{"formula": "gold(I) iodide (AuI)", "sg": "C2/m", "case": "two-dimensional structure, 2-layer", "xc": "rVV10", "ionization energy [eV]": 4.89}
{"formula": "Ti2Te3", "sg": "C2/m", "case": "(010) surface, 7.5 Å film", "xc": "DFT-r2SCAN", "ionization energy [eV]": 4.54}